1. CaHgF4 (P4/mmm), 1 + 1 superlattice: r²SCAN crystal density 6.276 g/cm³, mean nearest-neighbour (NN) spacing 2.373 angstrom, lattice parameter a 3.894 angstrom, c-axis lattice parameter 5.525 angstrom, mean interatomic distance between calcium and its 8 nearest neighbouring atoms 2.366 angstrom, mean interatomic distance between mercury and its 8 nearest neighbouring atoms 2.409 angstrom
2. Nb4CN3 (Fmm2): OFR2 V/N 11 Å³ per atom
3. Ga4Al3PAs6 (R3m): MACE-MPA-0 (machine-learned potential) (remark: without LO-TO splitting) highest-frequency Γ mode without LO–TO splitting 377 1/cm
4. Ni2Cu2Al (I4/mmm), +2% biaxial strain in the (001) plane, other dimensions held: PBEsol (remark: without LO-TO splitting) highest-frequency Γ mode without LO–TO splitting 310 1/cm
5. Ta2Ag (P4/nmm): HISS+SOC computed band gap 0.0 eV
6. BaHfV2O8 (P-3m1): PBEsol ΔEf -3.0 eV/atom
7. W3Ru (Pm-3m): SCAN V/N 15 Å³ per atom
8. RbSr3ZnPAs2 (Pmm2): r²SCAN V/N 36 Å³ per atom